[PET-MAD-S 1.6+D3(BJ) (machine-learned potential)] cubic Bi1 Cs1 K1 Rb1 (space group #216): longitudinal speed of sound in a polycrystal = 2.312 km/s, transverse speed of sound in a polycrystal = 1.340 km/s, elastic Debye temperature = 127.2 K
[PBEsol] orthorhombic Cu1 La1 Pd4 (space group #65): longitudinal speed of sound in a polycrystal = 4.597 km/s, transverse speed of sound in a polycrystal = 2.264 km/s, elastic Debye temperature = 292.5 K
[PBEsol] In2Ga3AsP4 (space group Imm2): longitudinal speed of sound in a polycrystal = 5.227 km/s, transverse speed of sound in a polycrystal = 2.948 km/s, elastic Debye temperature = 345.2 K
[PBEsol] monoclinic ordered PtSi1.5Ge0.5 (space group #6): longitudinal speed of sound in a polycrystal = 5.126 km/s, transverse speed of sound in a polycrystal = 2.678 km/s, elastic Debye temperature = 352.9 K
[PBEsol] monoclinic Bi2 Nb1 O8 Ta1 (space group #3): longitudinal speed of sound in a polycrystal = 4.876 km/s, transverse speed of sound in a polycrystal = 2.555 km/s, elastic Debye temperature = 360.8 K
[PBEsol] monoclinic Ga4 N3 P1 (space group #8): longitudinal speed of sound in a polycrystal = 6.697 km/s, transverse speed of sound in a polycrystal = 3.773 km/s, elastic Debye temperature = 527.0 K
[PBEsol] Mg3Pd6Ag2Au (space group C2/m): longitudinal speed of sound in a polycrystal = 4.505 km/s, transverse speed of sound in a polycrystal = 2.221 km/s, elastic Debye temperature = 297.8 K
[PET-OMat-S (machine-learned potential)] cubic In1 Pt4 Y1 (space group #216): longitudinal speed of sound in a polycrystal = 3.985 km/s, transverse speed of sound in a polycrystal = 1.960 km/s, elastic Debye temperature = 247.3 K
[PET-OMat-S+D3(BJ) (machine-learned potential)] trigonal B6 P5 Sb1 (space group #157): longitudinal speed of sound in a polycrystal = 9.440 km/s, transverse speed of sound in a polycrystal = 6.083 km/s, elastic Debye temperature = 860.8 K
[PET-OMat-S (machine-learned potential)] cubic Ba2 Fe1 O6 Sb1 (space group #225) (remark: not the ground state): longitudinal speed of sound in a polycrystal = 5.990 km/s, transverse speed of sound in a polycrystal = 3.392 km/s, elastic Debye temperature = 468.0 K
[PBEsol] orthorhombic In1 Mg3 Ni2 Rh2 (space group #69): longitudinal speed of sound in a polycrystal = 5.465 km/s, transverse speed of sound in a polycrystal = 3.057 km/s, elastic Debye temperature = 415.6 K
[EAM (force field)] TaNi5 (space group F-43m): longitudinal speed of sound in a polycrystal = 4.679 km/s, transverse speed of sound in a polycrystal = 2.398 km/s, elastic Debye temperature = 350.6 K
[HSE12s] orthorhombic Ca1 La1 P4 Ru4 (space group #65): longitudinal speed of sound in a polycrystal = 5.048 km/s, transverse speed of sound in a polycrystal = 3.139 km/s, elastic Debye temperature = 403.2 K
[PET-OMAD-S (machine-learned potential)] cubic As3 Bi1 Tl4 (space group #215): longitudinal speed of sound in a polycrystal = 2.727 km/s, transverse speed of sound in a polycrystal = 1.343 km/s, elastic Debye temperature = 140.5 K
[PBEsol] rhombohedral Ga3 Gd1 O6 (space group #146): longitudinal speed of sound in a polycrystal = 6.089 km/s, transverse speed of sound in a polycrystal = 3.085 km/s, elastic Debye temperature = 466.8 K
[PET-MAD-S 1.6 (machine-learned potential)] MgYCuZn (space group F-43m): longitudinal speed of sound in a polycrystal = 4.348 km/s, transverse speed of sound in a polycrystal = 2.299 km/s, elastic Debye temperature = 287.1 K